compound & system & theory & remark & result \\
\hline
SiH4 adsorbed on bare InAs(110) & coverage 0.64 per nm², intact & r2SCAN+rVV10 & - & adsorbate charge state from Bader charge analysis (net charge, electron gain negative) -0.01 e; vacuum level shift ΔE$_{vac}$ due to adsorption -0.16 eV \\
amorphous SiO$_{2}$ surface bearing 4.1 OH groups per nm² & reaction O-H* + HfCp2Me2 → O-Hf(C5H5)2Me* + CH4 (HfCp2Me2 = bis(cyclopentadienyl)dimethylhafnium) at a full inhibitor layer of bis(dimethylamino)dimethylsilane (bound by SiMe2(NMe2)2 + H* → SiC4H12N* + C2H7N; 2.1 per nm²), less one molecule per cell,, 1.45 nm² cell & r2SCAN+rVV10 & one patch of a glass that a learned potential made; the reference layer relaxed to a lower form; the slab has a lower form & Bader charge of the reacting O atom at the transition state -1.53 e; Bader charge of the reacting H atom at the transition state 0.53 e; Bader charge of the reacting Hf atom at the transition state 2.21 e; Bader charge of the reacting C atom at the transition state -0.52 e \\
bare W(100) & one impact of a neutral 8 eV He atom, incident along the normal, on a line that passes 0.81 Å from W at the top and 1.67 Å from W 1.5 Å below the top, slab at 0 K, depths below the host's highest atom, negative above it & r2SCAN molecular dynamics & one trajectory, not a mean & net potential-energy increase ΔE$_{p}$ after 19.3 fs 1.68 eV; net potential-energy increase ΔE$_{p}$ after 23.1 fs 1.54 eV; net potential-energy increase ΔE$_{p}$ after 30.5 fs 0.96 eV; net potential-energy increase ΔE$_{p}$ after 37.5 fs 0.35 eV; net potential-energy increase ΔE$_{p}$ after 44.3 fs 0.23 eV; net potential-energy increase ΔE$_{p}$ after 51.1 fs 0.22 eV \\
amorphous In-Ga-Zn oxide (In:Ga:Zn = 1:3:2) & O atom (bonded to 2 In and 2 Ga at 1.86 to 2.19 Å), defect-free, quenched sample 2 & r²SCAN & such values missed their lab check; a learned potential made the glass & ¹⁷O quadrupolar coupling constant C_Q -0.99 MHz; quadrupole asymmetry parameter η 0.71 \\